Si(100)-(2×1), with one H on each dimer atom, reaction Si-H* + HfCl4 → Si-Cl* + HfHCl3 (ligand's swap with surface hydrogen), 1.18 nm² cell / HSE06-D3(BJ)//r2SCAN+rVV10 (remark: not checked against measurements) / adsorption energy prior to reaction, negative for binding: -0.65 eV / overall reaction energy, from separated reactants to separated products: 1.09 eV / energy of the adsorbed products relative to the separated reactants, before desorption: 0.22 eV / desorption energy of the volatile product: 0.87 eV